DFT results

Task: estimate the r2SCAN result for BaY2O4 [Pnma].
Answer: specific heat cv at 298 K 0.390 J/g·K